Computed values

## formation of CH₂* and adsorbed atomic carbon from CH₂C* on Al-terminated gamma-TiAl(110)
RPBE//rev-vdW-DF2 results
ETS − EIS, with the adsorbed reactant as initial state: 1.46 eV

## surface reaction Co(C₂H₅)Cl_ads → CoCl_ads + C₂H₅_ads at the Al/Co-terminated (110) surface of CoAl
r2SCAN+rVV10//rev-vdW-DF2 results
remark: the same calculation in rev-vdW-DF2 missed its lab check; the energy of spin polarization is rev-vdW-DF2's; the program warned about an electronic state; may be too high, as its change with spin is borrowed; the slab's lower magnetic state isn't used
ETS − EIS, with the adsorbed reactant as initial state: 0.24 eV

## dissociation of adsorbed HF into F* and H* on Rh(111) at a F precoverage of 13.9 nm⁻², 1.01 nm² cell
optB88-vdW//rev-vdW-DF2 results
remark: the same calculation in rev-vdW-DF2 missed its lab check on clean surfaces' barriers; an adsorbed state may be short-lived; the reactant is unbound in this method, so this means little; the top lies below the separated reactants or products
ETS − EIS, with the adsorbed reactant as initial state: 2.15 eV

## Ta(CO)₃* dissociation to Ta(CO)₂* + CO* on Al₃Ta(110)-Al
RPBE//rev-vdW-DF2 results
ETS − EIS, with the adsorbed reactant as initial state: 1.57 eV

## step with initial state SiC* and final state C* + Si* on Mo (110)
optB88-vdW//rev-vdW-DF2 results
remark: the same calculation in rev-vdW-DF2 missed its lab check
ETS − EIS, with the adsorbed reactant as initial state: 0.31 eV

## SiIOCH₃* dissociation to CH₃O* + SiI* on NbSi₂(10-12)-Si
r2SCAN+rVV10//rev-vdW-DF2 results
remark: the same calculation in rev-vdW-DF2 missed its lab check; the surface itself rearranges; the barrier may be too low, as DFT didn't follow the whole path
ETS − EIS, with the adsorbed reactant as initial state: 0.06 eV

## reaction Ir(EtCp)(cod)* → Ir(cyclo[C(CHCH3)CHCHCHCH])(cod)* + H* on Ir(111) precovered with 3.7 NH per nm², 1.61 nm² cell, cod: 1,5-cyclooctadiene
r2SCAN+rVV10//rev-vdW-DF2 results
remark: the same calculation in rev-vdW-DF2 missed its lab check on clean surfaces' barriers; the search may have missed a lower arrangement of the layer
ETS − EIS, with the adsorbed reactant as initial state: 0.85 eV

## reaction Ta(N(CH3)2)2* → Ta(N(CH3)2)* + N(CH3)2* on N-terminated ε-TaN(10-11)
rev-vdW-DF2 results
remark: this method missed its lab check
ETS − EIS, with the adsorbed reactant as initial state: 0.82 eV

## bond-breaking step that turns adsorbed CCN into adsorbed C2 plus nitrogen adatom on Al/Ir-terminated IrAl(110)
rev-vdW-DF2 results
remark: this method missed its lab check
ETS − EIS, with the adsorbed reactant as initial state: 1.98 eV

## bond-breaking step that turns adsorbed Al(CH₃)Cl₂ into adsorbed Al(CH₃)Cl plus chlorine adatom on Al/Sc-terminated Al₃Sc(111)
optB88-vdW//rev-vdW-DF2 results
remark: the same calculation in rev-vdW-DF2 missed its lab check
ETS − EIS, with the adsorbed reactant as initial state: 0.06 eV
ETS − E(gas-phase reactant): -1.67 eV

## reaction Ru(C6H6)(chd)* → Ru(cyclo[CCHCHCHCHCH])(chd)* + H* on Ru(0001) precovered with 7.5 H per nm², 1.59 nm² cell, chd: 1,3-cyclohexadiene
rev-vdW-DF2 results
remark: this method missed its lab check on clean surfaces' barriers
ETS − EIS, with the adsorbed reactant as initial state: 0.83 eV
transition-state destabilization relative to the clean surface, both energies referenced to the gas (positive = less stable): 0.29 eV

## dissociation of adsorbed CH₃CH₂C(O)CHCHCHCH into adsorbed CH₃CH₂C(O)CCHCHCH and H on Co(0001)
rev-vdW-DF2 results
remark: this method missed its lab check
ETS − EIS, with the adsorbed reactant as initial state: 0.62 eV